{"compound": "Si₃C", "space_group": "R3m, no. 160", "system": "-3% uniaxial strain along [0001], other dimensions held", "method": "PBEsol", "remark": "doubtful: the k-mesh, or the interpolation on it, may be too coarse", "avg. NN distance r_NN [Å]": 1.986, "shortest C nearest-neighbour distance [Å]": 1.875, "d_max from C to its first coordination shell [Å]": 1.969}
{"compound": "B2 LaMg", "method": "PBEsol", "remark": "without LO-TO splitting", "ω_max(Γ) [cm⁻¹]": 204}